First-principles data

We ran HSE06-D3(BJ)//r2SCAN+rVV10 on the reaction O-H* + MoF6 → O-MoF5* + HF at a full inhibitor layer of acetic acid (bound by AcOH + OH* → C2H3O2* + H2O; 5.4 per nm²) on non-crystalline Al₂O₃ with 7.2 surface OH groups per square nanometer (1.11 nm² periodic slab model) (remark: not checked against measurements; from a constrained structure, not a true saddle; one patch of a glass that a learned potential made; the constraint may raise the top; the inhibitors move aside, over an unknown barrier; the reference layer relaxed to a lower form; the slab has a lower form; the true top may be higher) and found that its ΔETS, inhibited minus uninhibited surface, each at its best site is 3.36 eV.

We ran transition-state theory on rev-vdW-DF2//r2SCAN+rVV10 on the reaction Hf(NEtMe)4 → HfC12H32N4(H)* (in which the surface's O-H bond parts, with what it took from the surface in brackets; Hf(NEtMe)4 = tetrakis(ethylmethylamido)hafnium) at a full inhibitor layer of aniline (bound by aniline + OH* → C6H6N* + H2O; 4.2 per nm²), less one molecule per cell, on amorphous HfO2 with 6.7 OH per nm² (1.19 nm² cell, gas at 10 Pa) (remark: not checked against measurements; crowded by its periodic images; one patch of a glass that a learned potential made; the product can fall back, so it assumes a further step that takes 1 s; with estimated vibrations) and found that its log10 of net reaction events per site per second at 150 °C, disregarding competing reactions is -8.3, its log10 of net reaction events per site per second at 250 °C, disregarding competing reactions is -10.3 and its log10 of net reaction events per site per second at 350 °C, disregarding competing reactions is -11.6.

When the reaction C2H3O2* + HCl → AcOH + Cl* at a full inhibitor layer of acetic acid (bound by AcOH + OH* → C2H3O2* + H2O; 0.7 per nm²) on methylated amorphous SiO2 (a model of SiOCH), with 2.8 Si-CH3 and 1.4 OH per nm² (1.45 nm² cell, gas at 10 Pa) is calculated with transition-state theory on ωB97M-V//r2SCAN+rVV10 (remark: r2SCAN+rVV10 missed its lab check on layers' densities and losses; a higher saddle may lie on the way; one patch of a glass that a learned potential made; the saddle covers only part of the step; the slab may have a lower form), the log10 of net reaction events per site per second at 150 °C, disregarding competing reactions is -5.6, the log10 of net reaction events per site per second at 250 °C, disregarding competing reactions is -4.5, the log10 of net reaction events per site per second at 350 °C, disregarding competing reactions is -3.7 and the log10 of net reaction events per site per second at 450 °C, disregarding competing reactions is -3.1.

When bis(acetylacetonato)dicarbonylruthenium adsorbed on a full inhibitor layer of butanethiol (bound by BuSH → C4H9S* + ½ H2; 6.1 per nm²) on bare copper(111) (1.48 nm² periodic slab model) is calculated with r2SCAN+rVV10 (remark: not checked against measurements), the adsorption energy for molecular (undissociated) adsorption, negative if favourable is -0.40 eV.

We ran optB88-vdW//r2SCAN+rVV10 on the reaction 2 C2H5S* → C4H10S* + S* at a full inhibitor layer of ethanethiol (bound by EtSH → C2H5S* + ½ H2; 5.0 per nm²) on bare (100) face of TiN (1.78 nm² periodic slab model) (remark: r2SCAN+rVV10 missed its lab check on layers' densities and losses; other bonds change too; the products may lie far above their lowest places) and found that its reaction energy ΔE, products in the adsorbed state is 0.15 eV.

We ran rev-vdW-DF2//r2SCAN+rVV10 on the reaction Ru(EtCp)2 → C14H17Ru* + H* (by C-H scission; Ru(EtCp)2 = bis(ethylcyclopentadienyl)ruthenium) at a full inhibitor layer of (tert-butyl)(dimethylamino)dimethylsilane (bound by SiMe2(tBu)(NMe2) → SiC8H20N* + ½ H2; 1.9 per nm²), less one molecule per cell, on bare ruthenium(0001) (1.57 nm² periodic slab model) (remark: not checked against measurements; the inhibitors move aside, over an unknown barrier) and found that its reaction energy with the products still adsorbed, referenced to the separated reactants is -1.75 eV.

We ran transition-state theory on rev-vdW-DF2//r2SCAN+rVV10 on MoCl5 adsorbed on a full inhibitor layer of butanethiol (bound by BuSH + OH* → C4H9S* + H2O; 3.8 per nm²), less one molecule per cell, on disordered RuO2 layer on Ru(0001), with 3.8 OH per nm² (a model of ruthenium's native oxide) (1.57 nm² cell, gas at 10 Pa) (remark: not checked against measurements; it binds more strongly between the inhibitors; its electronic state is in doubt; one patch of a glass that a learned potential made; rates may be too high at low temperature; the adsorbed precursor is ionized, so this holds only at about one per cell; the reference layer relaxed to a lower form; with estimated vibrations) and found that its log10 θeq of the intact molecule at 400 °C, neglecting reactions is -6.4.

When the reaction MoCl5 → MoCl4* + Cl* at a full inhibitor layer of butylphosphonic acid (bound by BuPO3H2 → PC4H10O3* + ½ H2; 4.8 per nm²), less one molecule per cell, on bare platinum(111) (1.67 nm² periodic slab model) is calculated with rev-vdW-DF2//r2SCAN+rVV10 (remark: not checked against measurements; the reference layer relaxed to a lower form), the energy of the transition state with respect to the separated reactants is -0.70 eV, the transition-state energy relative to the adsorbed state is 0.62 eV, the ΔETS, inhibited minus uninhibited surface, each at its best site is 1.66 eV and the reaction energy with the products still adsorbed, referenced to the separated reactants is -1.48 eV.

When the reaction O-H* + MoO2(acac)2 → O-MoO(OH)(acac)2* (MoO2(acac)2 = bis(acetylacetonato)dioxomolybdenum) on hydroxylated monoclinic ZrO₂ (1̄11) surface with a bridging OH density of 4.5 nm⁻² (1.33 nm² periodic slab model) is calculated with rev-vdW-DF2//r2SCAN+rVV10 (remark: not checked against measurements; other bonds change too), the annealed-surface reaction energy, separated reactants to adsorbed products is -1.69 eV.

When the reaction N-H* + HfCp(NMe2)3 → N-Hf(NMe2)3* + CpH (HfCp(NMe2)3 = (cyclopentadienyl)tris(dimethylamido)hafnium) on Si(100)-(2×1), with one NH2 and one H on each dimer, and every NH2 on the same side of the row (1.18 nm² cell) is calculated with r2SCAN+rVV10 (remark: this method missed its lab check on barriers; a higher saddle may lie on the way; crowded by its periodic images), the transition-state energy relative to the adsorbed state is 1.61 eV and the energy of the transition state with respect to the separated reactants is 0.84 eV.

We ran transition-state theory on rev-vdW-DF2//r2SCAN+rVV10 on the reaction [C6H6N]* + MoO2Cl2 → Cl* + [C6H6N]MoO2Cl at a full inhibitor layer of aniline (bound by aniline → C6H6N* + ½ H2; 3.5 per nm²) on W(110) surface covered by half a monolayer of oxygen on triply coordinated sites in a (2×1) pattern (lateral cell area 1.70 nm², under 10 Pa of gas) (remark: not checked against measurements; an unconfirmed saddle; with estimated vibrations) and found that its log10 of net reaction events per site per second at 250 °C, disregarding competing reactions is -15.0, its log10 of net reaction events per site per second at 400 °C, disregarding competing reactions is -11.9 and its log10 of net reaction events per site per second at 550 °C, disregarding competing reactions is -9.8.

When the reaction O-[C5H13O2Si]* + HfCl4 → O-HfCl3* + [C5H13O2Si]Cl at a full inhibitor layer of trimethoxy(propyl)silane (bound by Si(nPr)(OMe)3 + H* → SiC5H13O2* + CH4O; 2.0 per nm²), less one molecule per cell, on a-WO₃ surface (4.1 OH nm⁻²) representing the native oxide of tungsten (lateral cell area 1.46 nm², under 10 Pa of gas) is calculated with transition-state theory on HSE06-D3(BJ)//r2SCAN+rVV10 (remark: not checked against measurements; a higher saddle may lie on the way; an unconfirmed saddle; one patch of a glass that a learned potential made; with estimated vibrations), the log10 of the forward rate constant from the adsorbed state (s⁻¹) at 250 °C is -10.9.

When the reaction Hf(NMe2)4 → Hf(NMe2)3* + NMe2* (Hf(NMe2)4 = tetrakis(dimethylamido)hafnium) on bare Rh(111) (0.99 nm² cell) is calculated with RPBE//r2SCAN+rVV10 (remark: r2SCAN+rVV10 missed its lab check on barriers; crowded by its periodic images; its electronic state is in doubt; r2SCAN+rVV10's magnetism here may be an artefact), the transition-state energy relative to the adsorbed state is 0.79 eV and the energy of the transition state with respect to the separated reactants is 1.12 eV.

When the reaction N-H* + HfCl4 → N-HfCl3* + HCl at a full inhibitor layer of pinacolborane (bound by HBpin + H* → BC6H12O2* + H2; 1.7 per nm²), less one molecule per cell, on amorphous Si3N4 with 4.3 NH2 and 4.3 NH per nm² (1.16 nm² cell, gas at 10 Pa) is calculated with transition-state theory on r2SCAN+rVV10 (remark: not checked against measurements; its edge-sharing tetrahedra may be unusually reactive; one patch of a glass that a learned potential made; the slab has a lower form; with estimated vibrations), the Arrhenius activation energy referenced to the adsorbed state at 250 °C is 0.82 eV, the log10(A / s⁻¹) for the reaction from the adsorbed state at 250 °C is 13.1, the log10 of the forward rate constant from the adsorbed state (s⁻¹) at 250 °C is 5.2, the log kb (base 10, backward reaction, s⁻¹) at 250 °C is 11.1, the kB T² d ln k_des/dT for the gaseous product at 250 °C is 0.52 eV and the log10 of the pre-exponential of the product desorption step in s⁻¹ at 250 °C is 15.8.

When the reaction Mo(cht)(CO)2* + H2 → Mo(cht)(CO)(H2)* + CO on AlN(0001), with NH2 on three in four of the top Al atoms and NH3 on the rest, carrying the product of Mo(cht)(CO)3 → Mo(cht)(CO)2* + CO (lateral cell area 1.00 nm², under 10 Pa of gas) is calculated with transition-state theory on HSE06-D3(BJ)//r2SCAN+rVV10 (remark: not checked against measurements; the ligand could probably leave far faster unaided; the polar slab has an unscreened field; with estimated vibrations), the log10 of net reaction events per site per second at 150 °C, disregarding competing reactions is -18.7, the log10 of net reaction events per site per second at 250 °C, disregarding competing reactions is -14.4, the log10 of net reaction events per site per second at 350 °C, disregarding competing reactions is -11.5 and the log10 of net reaction events per site per second at 450 °C, disregarding competing reactions is -9.4.

When Mo(CO)6 adsorbed on a full inhibitor layer of 3-hexyne (bound by hexyne → C6H9* + ½ H2; 3.3 per nm²) on bare Mo(110) (1.54 nm² cell) is calculated with rev-vdW-DF2//r2SCAN+rVV10 (remark: not checked against measurements), the adsorption energy for molecular (undissociated) adsorption, negative if favourable is -0.39 eV.

When the reaction HfCl4 → HfCl3* + Cl* (opening one of the surface's Si-Si bonds) on Si0.5Ge0.5(100), with OH on each dimer's Si and H on its Ge, on alternate sides of the row (1.22 nm² cell) is calculated with r2SCAN+rVV10 (remark: not checked against measurements; one random arrangement of the alloy), the reaction energy with the products still adsorbed, referenced to the separated reactants is 1.38 eV.

When the reaction Ru(tmm)(CO)3 → C7H5O3Ru* + H* (by C-H scission; Ru(tmm)(CO)3 = tricarbonyl(trimethylenemethane)ruthenium) on bare (100) face of TiC (1.21 nm² periodic slab model) is calculated with rev-vdW-DF2//r2SCAN+rVV10 (remark: r2SCAN+rVV10 missed its lab check on barriers), the energy of the transition state with respect to the separated reactants is 0.11 eV.

We ran transition-state theory on optB88-vdW//r2SCAN+rVV10 (no better than guessing on published processes) on the initial uptake of bis(acetylacetonato)dicarbonylruthenium with no inhibitor on clean ruthenium (0001) versus OH-terminated amorphous Al₂O₃ (7.2 OH/nm²) (at 10 Pa precursor) (remark: r2SCAN+rVV10 missed its lab check on sticking probabilities; first steps on ideal surfaces, not a film's selectivity; one patch of a glass that a learned potential made; the limits are for a further step that takes 1 s or no time; the slab has a lower form; this approach missed its lab check on selectivity; uptake on Ru(0001) may be too high) and found that its lower bound on log10(r_uptake on Ru(0001) / r_uptake on Al₂O₃) at 150 °C is 0.0 and its upper limit of log10(R_Ru(0001)/R_Al₂O₃) for uptake at 150 °C is 11.2.

We ran transition-state theory on optB88-vdW//r2SCAN+rVV10 on the reaction O-H* + Ru(EtCp)2 → O-Ru(EtCp)* + EtCpH (Ru(EtCp)2 = bis(ethylcyclopentadienyl)ruthenium) at a full inhibitor layer of aniline (bound by aniline + OH* → C6H6N* + H2O; 3.3 per nm²) on OH-terminated hexagonal La₂O₃(0001) at a coverage of 10.0 OH nm⁻² (lateral cell area 1.20 nm², under 10 Pa of gas) (remark: not checked against measurements; from a constrained structure, not a true saddle; the final products' energy is unknown; the slab has a lower form; the surface has many forms, and lower ones may exist; with estimated vibrations) and found that its log10 of net reaction events per site per second at 150 °C, disregarding competing reactions is -56.1, its log10 of net reaction events per site per second at 250 °C, disregarding competing reactions is -45.7 and its log10 of net reaction events per site per second at 350 °C, disregarding competing reactions is -38.6.

When the reaction Mo(C6H6)2 → Mo(C6H6)* + C6H6 on non-crystalline TiO₂ with 4.1 surface OH groups per square nanometer (1.46 nm² periodic slab model) is calculated with r2SCAN+rVV10 (remark: this method missed its lab check on barriers; a lower path may exist; a spin crossing wasn't calculated; an electron probably moves on adsorption; one patch of a glass that a learned potential made; the adsorbed molecule is an ion; the saddle covers only part of the step; the saddle may be that of another motion), the transition-state energy relative to the adsorbed state is 1.05 eV.

We ran transition-state theory on rev-vdW-DF2//r2SCAN+rVV10 on the reaction O-H* + MoCl5 → O-MoCl4* + HCl on amorphous Si2N2O with 1.7 NH2, 3.4 OH and 3.4 NH per nm² (1.18 nm² cell, gas at 10 Pa) (remark: this method missed its lab check on sticking probabilities; includes a surface proton's move; its edge-sharing tetrahedra may be unusually reactive; one patch of a glass that a learned potential made; the products lie above the transition state; the saddle may be that of another motion; the slab has a lower form) and found that its Arrhenius activation energy referenced to the adsorbed state at 250 °C is 0.49 eV and its log10 of the forward rate constant from the adsorbed state (s⁻¹) at 250 °C is 9.5.

We ran rev-vdW-DF2//r2SCAN+rVV10 on the reaction MoOCl4* + H2 → MoHCl4(OH)* on amorphous MoO3 with 4.1 OH per nm² (a model of molybdenum's native oxide), carrying the product of O-H* + MoCl5 → O-MoCl4* + HCl (with that O pulled off the surface) (1.46 nm² periodic slab model) (remark: not checked against measurements; from a constrained structure, not a true saddle; one patch of a glass that a learned potential made; the precursor's own reaction is doubtful) and found that its energy of the transition state with respect to the separated reactants is 2.09 eV.

When butanal adsorbed on clean distorted cubic-phase TaN(100) (1.54 nm² periodic slab model) is calculated with optB88-vdW//r2SCAN+rVV10 (remark: not checked against measurements; a bond of the adsorbed molecule is much longer than in the gas; its electronic state is in doubt; the ideal slab's distortion is peculiar to this cell), the adsorption energy for molecular (undissociated) adsorption, negative if favourable is -2.60 eV.